DFT results

[r²SCAN+rVV10] vacuum-separated Hf0.5Zr0.5O2 (011) slab containing 3 cation layers and constructed from the monoclinic structure (space group P21/c), Hf and Zr in alternate planes, bare (remark: not checked against measurements; the k-mesh can miss a band edge): electron affinity (from the bulk band edge, face with the higher vacuum level) = 2.92 eV, electron affinity (from the bulk band edge, face with the lower vacuum level) = 2.17 eV
[optB88-vdW//r²SCAN+rVV10] bare Ru(0001), reaction C6H13S* → C6H13* + S* at a full inhibitor layer of hexanethiol (bound by HexSH → C6H13S* + ½ H2; 5.7 per nm²), 1.57 nm² cell (remark: r2SCAN+rVV10 missed its lab check on layers' densities and losses): activation barrier = 0.65 eV
[LDA] Sc-doped zinc-blende AlN (16.7% of cations replaced), stress-free, one quasi-random Al40Sc8N48 cell (remark: not checked against measurements): energy relative to the wurtzite phase = 45.8 meV per formula unit
[HSE06 on r²SCAN geometries] amorphous InGaZnO4 quenched at 270 K/ps, Ga atom (bonded to 4 O at 1.82 to 1.92 Å), defect-free, quenched sample 5 (remark: such values missed their lab check; a learned potential made the glass): quadrupole coupling C_Q of ⁷¹Ga = 17.1 MHz
[r²SCAN+rVV10] amorphous TiO2 with 4.1 OH per 100 Å² of surface, HfCl4 adsorbed on a full inhibitor layer of 3-hexyne (bound by hexyne + H* → C6H11*; 2.7 per nm²), less one molecule per cell,, 1.46 nm² cell (remark: not checked against measurements; one patch of a glass that a learned potential made): molecular adsorption energy (negative if bound) = -2.24 eV
[B2GP-PLYP-D3(BJ)//ωB97X-D3(BJ)] O⁻ production by DEA to gas-phase RuOBr2 with RuBr2 as the neutral fragment (remark: not checked against measurements; a ground state's spin is unsure): thermochemical threshold energy at 0 K = 3.46 eV
[r²SCAN] MoP [P-6m2], WC-type structure, in tension along [10-10], other stresses relaxed: volume change (at 1% tensile strain) = 0.5 %, volume change (at 2.5% tensile strain) = 1.3 %, volume change (at 5% tensile strain) = 2.7 %, volume change (at 7.5% tensile strain) = 4.0 %, volume change (at 10% tensile strain) = 5.3 %, volume change (at 12.5% tensile strain) = 6.6 %
[r²SCAN] amorphous gallium zinc oxide with an atomic Ga:Zn ratio of 2:1, Zn atom (bonded to 5 O at 1.92 to 2.49 Å), defect-free, quenched sample 2 (remark: such values missed their lab check; a learned potential made the glass): quadrupole coupling C_Q of ⁶⁷Zn = 20.5 MHz, field-gradient asymmetry η = 0.65
[r²SCAN+rVV10//rev-vdW-DF2] SiH(CH3)3(ads) → Si(CH3)3(ads) + H(ads) on the Co(0001) surface (remark: the same calculation in rev-vdW-DF2 missed its lab check; the path may rise further; it probably has a faster way to split; only an estimate, as no saddle converged): activation barrier from the adsorbed reactant = 0.33 eV, energy of the transition state relative to the gas-phase reactant = -0.12 eV
[B2GP-PLYP-D3(BJ)//ωB97X-D3(BJ)] gas-phase dissociative electron attachment e⁻ + tBuNHNH2 → (CH3)2CNHNH2 + CH3⁻, parent molecule: tert-butylhydrazine (remark: not checked against measurements): thermochemical threshold energy at 0 K = 3.38 eV
[optB88-vdW//rev-vdW-DF2] atomic H adsorbed on Al-terminated θ-CuAl2(001) precovered with 13.7 O per nm², 1.46 nm² cell (remark: the same calculation in rev-vdW-DF2 missed its lab check on clean surfaces; the surface itself rearranges; the layer rearranges into a lower form than its reference; the layer has a lower arrangement that the search missed; may include a further rebuilding of the surface): formation energy (against H2(g)) = -0.28 eV, change in adsorption energy from the clean surface (positive if weaker) = -0.14 eV
[HSE06 on r²SCAN geometries] amorphous In-Ga-Zn oxide (In:Ga:Zn = 1:1:4), Zn atom (bonded to 4 O; 2.74 Å from the defect) at interstitial H (charge -1; as a hydroxyl; nearest metals Zn at 2.2 Å, Zn at 2.7 Å, In at 2.7 Å, Zn at 2.7 Å and Zn at 2.8 Å) (remark: such values missed their lab check; a learned potential made the glass; it may ionize in a larger cell; metals trap two of the electrons, and in HSE06 such forms are almost never as stable as charge +1): quadrupole coupling C_Q of ⁶⁷Zn = 14.8 MHz